Calculated properties

DFT (r2SCAN) run on RbAgTiF6 in P312 finished: total magnetic moment per atom = 0.00 μ_B/atom
r2SCAN+U run on LiCo6O7 in P1, #1 finished: mass per unit volume = 4.87 g/cm3, E_compound − E_competing phases = 64 meV per atom
PBEsol+DMFT at 600 K with a fixed double counting run on Hf3Fe4Ge4 in Immm, double counting: fixed, kelvin: 600 finished: smaller of the magnetic-ion shares of the valence and conduction band edge states in DMFT, taken as 0 when no gap exists or a wide band sets it = 0.0 %
DFT (r2SCAN) run on LaFe4Si12 in Im-3, #204 finished: mass per unit volume = 4.06 g/cm3, E_compound − E_competing phases = 378 meV per atom, cohesive energy of the solid = 4.57 eV atom⁻¹, N(EF) = 0.27 per eV per atom